Simulation summary

Crystal, Symmetry, Theory, Result
monoclinic Y6Rh2AuTe3, #12, r2SCAN+rVV10, volume-normalized absorption cross section of a small nanosphere in water (400–700 nm) 14 μm²/μm³; volume-normalized absorption cross section of a small nanosphere in water (700–1350 nm) 11 μm²/μm³
monoclinic Ag2MnFe2(PO4)3, #15, r2SCAN+U, theoretical direct gap Eg^dir 0.52 eV
hexagonal Ta2MnFe3, #194, r2SCAN, real part of the dielectric function at 633 nm -0.14; imaginary part of the dielectric function at 633 nm 31
orthorhombic MgTe2O5, #60, r2SCAN, mean atoms-in-molecules (AIM) charge on Mg 1.78 e; mean atoms-in-molecules (AIM) charge on Te 2.40 e; mean atoms-in-molecules (AIM) charge on O -1.31 e